Calculated properties

TlCuAgInCl6 [#146]; r2SCAN meta-GGA (remark: doubtful: the cell and its end members may not have kept one structure); energy of mixing ΔE_mix (reference states: TlCu2InCl6 and TlAg2InCl6, both in space group R-3) 6.467 meV/atom
ordered K0.75Rb0.25F [#65]; r2SCAN meta-GGA; atomic volume 19.7 Å³/atom
MgPt [P4/mmm]; DFT-LDA; lowest q = 0 optical phonon frequency ν_opt (minus sign if imaginary) 244.3 cm⁻¹
TiCrN2 [#12]; r2SCAN meta-GGA; length of lattice vector a 5.184 angstrom; cell parameter along the b axis 2.993 angstrom; unit-cell edge length c 5.037 angstrom; volumetric mass density 5.786 g/cm3; average nearest-neighbor distance ⟨dNN⟩ 2.086 angstrom; average nearest-neighbor distance around Cr (CN = 6) 2.078 angstrom
Be3ZnSe4 [#38]; vdW-DF2; formation enthalpy -0.79 eV atom⁻¹
Ag4AuSn [C2], -2.4% uniaxial strain along [001]; DFT-LDA; electronic density of states near the Fermi level (within about 0.2 eV) 0.257 states/eV per atom; stress along the uniaxial loading direction (positive for tension) -2.447 GPa
Zr2InN [#160]; r2SCAN meta-GGA; volumetric mass density 7.387 g/cm3; average nearest-neighbor distance ⟨dNN⟩ 2.483 angstrom; length of lattice vector a 3.283 angstrom; unit-cell edge length c 22.49 angstrom; mean bond length between the Zr site and its 3 nearest neighbours 2.274 angstrom; vs experiment: Zr2InN (P63/mmc): density 7.53 g/cm³ (theoretical density from lattice parameters)
RuNi2AgAl4 [#123]; SCAN; atomic volume 12.9 Å³/atom
β-cristobalite-type germania [#122], [001] axis strained uniaxially by -1.2%; DFT (PBEsol); theoretical minimum direct band gap 4.056 eV; vs experiment: unstrained GeO2 (rutile, P42/mnm): band gap 4.68 eV
SrNiTeO6 [#149]; HISS+SOC; theoretical band-gap energy 4.11 eV
ScRhZn4 [F-43m], +2.4% uniaxial strain along [001], other dimensions held; r2SCAN meta-GGA; lowest q = 0 optical phonon frequency ν_opt (minus sign if imaginary) 91.44 cm⁻¹
CaSr2Br6 [#166]; rVV10; atomic volume 35.0 Å³/atom
B1 lead selenide, [111] axis strained uniaxially by -1.2%; DFT (PBEsol); E(ε) − E(0) 0.600 meV/atom; stress along the uniaxial loading direction (positive for tension) -0.556 GPa
FeNbF6 [#225], -1% (001) biaxial strain; r2SCAN meta-GGA; degree of spin polarisation around EF -100 %
WMoGe2Si2 [Amm2]; PET-OMat-S (machine-learned potential); bulk modulus 181 GPa
Co2RuSi2 [#139]; DFT (PBEsol); atomic volume 12.0 Å³/atom
TiCoIrAl [#47], in the TiCoNiAl lattice; DFT-LDA; electronic density of states near the Fermi level (within about 0.2 eV) 0.739 states/eV per atom; ⟨vF⟩ 3.231 10⁵ m/s; maximum site-projected spin moment 0.025 μB
silver(III) oxide (Ag2O3) [#43], [001] axis strained uniaxially by +1.5%; r2SCAN+D4+SOC; E(ε) − E(0) 0.324 meV/atom; stress along the uniaxial loading direction (positive for tension) 0.577 GPa
BaPd2P4 [#139]; PET-OMat-S (machine-learned potential); formation enthalpy -0.67 eV atom⁻¹
ordered W0.5Mo0.5Pt [#25]; DFT (PBEsol); polycrystalline Poisson's ratio ν (Hill average) 0.282; longitudinal sound speed in the polycrystalline material 5.349 km/s; aggregate shear-wave velocity VS 2.945 km/s; elastic Debye temperature θD 396.6 K
InGa3AlSb5 [#160]; PET-OMAD-S (machine-learned potential); atomic volume 29.8 Å³/atom
YSi2NbO8 [#119]; r2SCAN meta-GGA; atomic volume 11.1 Å³/atom
ordered Ca0.5Sr1.5Zn [#99]; BEEF-vdW; electronic density of states near the Fermi level (within about 0.2 eV) 0.885 states/eV per atom
Cu2ZnSnS4 [I-42m], +3% uniaxial strain along [100], other dimensions held; r2SCAN0; theoretical band-gap energy 1.89 eV